Simulation summary

Task: estimate the PBEsol ΔSCF on r²SCAN geometries result for the vacancy-F pair (VLa–FO) in A-type La₂O₃ (charge -2, on the O site with 4 La at 2.37 to 2.45 Å, atom: O with 3 La at 2.28 to 2.32 Å, 2.5 Å from the defect) (remark: such values missed their lab check).
Answer: core-level O 1s binding-energy shift (relative to the same site in the perfect crystal) -0.60 eV and core-level O 1s binding-energy shift (relative to the mean over O's sites in the perfect crystal) -0.47 eV

Task: estimate the LDA result for the tetragonal (P42/nmc) phase of HfO₂ doped with Mg on 3.12% of cation sites, with 1.56% of the O sites vacant for charge compensation (lattice-matched to the polar phase's (001) plane under -3% biaxial strain, own minimum-energy orientation, cation disorder from a single Hf₃₁MgO₆₃ SQS) (remark: not checked against measurements; the tetragonal cell is distorted, and is tetragonal only on average).
Answer: mean optical permittivity 5.11

Q: What does r²SCAN+rVV10//rev-vdW-DF2 give for the W(CH₃NCH₂)(N(CH₃)₂) surface species on W(110) (remark: the same calculation in rev-vdW-DF2 missed its lab check)?
A: The formation energy (against W(s), CH4(g), NH3(g) and H2(g)) is 1.73 eV.

Task: estimate the HSE06 ΔSCF on r²SCAN geometries result for a Zn atom (neighbours O at 1.91, 1.95 and 2.09 Å; H at 1.67 Å; nearest metal Zn at 2.91 Å; 1.67 Å from the defect) at interstitial H (charge -1; as H on metal; nearest metals Zn at 1.7 Å, In at 2.0 Å, Zn at 3.0 Å, In at 3.0 Å and Zn at 3.5 Å) in non-crystalline In–Ga–Zn oxide with [In]:[Ga]:[Zn] = 2:1:3 (remark: not checked against measurements; a learned potential made the glass; usually not the lowest form at this charge; without the cell's charged background, about 0.2 eV higher per unit of positive charge).
Answer: core-level Zn 2p binding-energy shift (relative to its element's mean in the defect-free film) -0.39 eV

Task: estimate the HISS result for the N_O-H complex near the amorphous Al₂O₃/bixbyite In₂O₃(001) interface (in bixbyite In₂O₃, 2.5 Å from interface 1) (remark: one site in one model; the passivant doesn't stay bonded at the defect; its depth differs with its charge; not checked against measurements).
Answer: passivation reaction energy (negative if exothermic) exchanging atoms with H2 molecules (Fermi level at mid-gap of bixbyite In2O3) -1.34 eV

Q: What does r²SCAN+rVV10 give for a SrTiO₃-based perovskite alloy with 1 Zn on the Ti sublattice and 2 La on the Sr sublattice per 8 formula units (space group P1, fully optimized lattice, most stable atomic arrangement found) (remark: not checked against measurements)?
A: The effective coordination number of La is 10.1, the largest displacement of La from its ideal site is 0.16 Å, the mean bond length of Ti is 1.946 Å, the shortest bond of Ti is 1.858 Å, the effective coordination number of Ti is 5.8 and the largest displacement of Ti from its ideal site is 0.09 Å.

Task: estimate the PBE0-D3(BJ) result for the gas-phase reaction W(NEt2)5 → WH(NEt2)4 + EtN=CHMe (remark: not checked against measurements).
Answer: activation enthalpy at 298 K (one step) 159.4 kJ/mol and activation entropy at 298 K and 1 bar (one step) 0 J/(mol K)

Q: What does PBEsol on HSE06 geometries give for a Fe interstitial defect (Feᵢ) in monoclinic HfO₂ (P2₁/c) (spin-1 center in the 0 charge state, symmetry close to C1)?
A: The net spin on all the Fe atoms is 2.12 electrons, the net spin on all the Hf atoms is -0.23 electrons and the net spin on all the O atoms is 0.11 electrons.